Simulation summary

rutile SnO$_2$ (No. 136), aluminum substituting for tin adjacent to aluminum substituting for tin (Al$_{Sn}$–Al$_{Sn}$), charge -1, spin 1/2, about Cs symmetry, nucleus: Sn with 6 O at 2.04 to 2.21 Å, 2.21 Å from the atom with the most spin; r2SCAN on HSE06 geometries (remark: the isotropic part lacks core polarization); isotropic ¹¹⁹Sn hyperfine coupling constant A$_{iso}$: 151 MHz; ¹¹⁹Sn dipolar hyperfine coupling T (A∥ = a$_{iso}$ + 2T): 7.51 MHz